| formula | system | functional | remark | surface preparation energy (distortion to the adsorption geometry) [eV] | adsorbate contribution to the deformation energy [eV] | interaction energy of the strained adsorbate and surface in the distortion/interaction analysis [eV] | nonlocal correlation contribution to the adsorption energy (dispersion) [eV] | change in zero-point energy upon adsorption [eV] | highest-frequency harmonic mode of the adsorbate [cm^-1] |
|---|---|---|---|---|---|---|---|---|---|
| O₃ adsorbed on Si₀.₅Ge₀.₅(100) with OH on the Si and H on the Ge of each dimer, on alternate sides of the row | molecular adsorption, coverage 0.82 nm⁻² | r²SCAN+rVV10 | the gap nearly closes, so it's sensitive to the cell and method; one random arrangement of the alloy; at best metastable, as a reacted form is lower in r2SCAN+rVV10; a bond of the surface opens | 3.05 | 2.06 | -6.30 | -0.18 | 0.04 | 882 |